{"compound": "cubic Si", "space_group": "Fd-3m, cubic", "system": "substitutional Mn on the Si site at a perfect 60° dislocation, Burgers vector 1/2⟨110⟩, line along ⟨110⟩, glide plane (111), core structure: glide set, with a 5/7 ring and its core atoms paired along the line, one defect per 15.4 Å of line", "method": "r²SCAN", "nearest-neighbour distance of Mn in the bulk, charge state 0 [angstrom]": 2.41, "q_Löwdin(Mn), bulk, defect charge 0 [e]": 0.85, "local magnetic moment of Mn in the bulk host, charge state 0 (Hirshfeld partitioning) [μB]": 3.49, "bulk defect relaxation volume (q = 0) [Å^3]": 2.8}